formula & space group & case & functional & remark & Arrhenius activation energy of the basal-plane mass-transport diffusion coefficient of complete formula units (not a tracer coefficient) at 300 °C [eV] & log10 D of whole formula units (D in cm²/s, net transport, not tracer) at 100 °C, perpendicular to the c axis & log10 D of whole formula units (D in cm²/s, net transport, not tracer) at 300 °C, perpendicular to the c axis & log10 D of whole formula units (D in cm²/s, net transport, not tracer) at 400 °C, perpendicular to the c axis \\
\hline
titanium trialuminide & #139 & 0.2 at.% excess Ti, D022 structure & PBEsol + transition-state theory with r2SCAN vibrations & the same calculation in r2SCAN missed its lab check on diffusion in compounds & 3.06 & -43.9 & -29.5 & -25.5 \\